Within r2SCAN+rVV10, LaMoN3 [C2/c] (partner: Cu(001), face: (2 2 -1)) is found to have a Wad on Cu(001) (r²SCAN+rVV10) of 1.95 J m-2, a Wad/W_coh with Cu(001) (r²SCAN+rVV10) of 0.48 and an interface energy with Cu(001) (r2SCAN+rVV10) of 1.36 J m-2. HfY4N5 [C2/m, No. 12] (partner: Cu(001)) was studied in r2SCAN+rVV10, where its Wad on Cu(001) (r²SCAN+rVV10) equals 1.81 J m-2, its Wad/W_coh with Cu(001) (r²SCAN+rVV10) equals 0.44 and its interface energy with Cu(001) (r2SCAN+rVV10) equals 1.67 J m-2. YPdAl4Ge2 [R-3m] (partner: Cu(001), face: (0 0 1)) was studied in r2SCAN+rVV10, where its Wad on Cu(001) (r²SCAN+rVV10) equals 2.71 J m-2 and its Wad/W_coh with Cu(001) (r²SCAN+rVV10) equals 0.663. fcc cobalt (partner: Cu(001), face: (0 0 1)) was studied in r2SCAN+rVV10, where its Wad on Cu(001) (r²SCAN+rVV10) equals 4.41 J m-2, its Wad/W_coh with Cu(001) (r²SCAN+rVV10) equals 1.077 and its interface energy with Cu(001) (r2SCAN+rVV10) equals 0.48 J m-2. Co3Fe2 [I4/mmm, No. 139] was studied in r2SCAN+rVV10, where its Wad on Cu(001) (r²SCAN+rVV10) equals 3.25 J m-2, its interface energy with Cu(001) (r2SCAN+rVV10) equals 1.95 J m-2 and its Wad/W_coh with Cu(001) (r²SCAN+rVV10) equals 0.795. Sc3ZnN2 [P6_3/mmc, No. 194] was studied in r2SCAN+rVV10, where its Wad on Cu(001) (r²SCAN+rVV10) equals 3.75 J m-2 and its Wad/W_coh with Cu(001) (r²SCAN+rVV10) equals 0.917.